When the (010) surface of YScGe2 in Pmc21 (5.6 Å film) is calculated with DFT-PBEsol, the E_vac − E_F is 3.4 eV.
When a neutral Fe vacancy in FeCo4Al3 in P4/mmm (32-atom cell, from the pure elements) is calculated with DFT-PBEsol, the ΔE_f is 2.3 eV.